Computed values

Within r2SCAN, an O atom (bonded to 1 In, 1 Ga and 1 Zn; 3.75 Å from the defect) at interstitial H (charge -1; as H on metal; nearest metals Ga at 1.7 Å, Zn at 1.7 Å, Ga at 3.0 Å, In at 3.3 Å and Ga at 3.4 Å) in amorphous InGaZnO4 (remark: such values missed their lab check; a learned potential made the glass; the structure isn't a minimum in HSE06; usually not the lowest form at this charge) is found to have a quadrupole coupling C_Q of ¹⁷O of 4.78 MHz and a field-gradient asymmetry η of 0.60.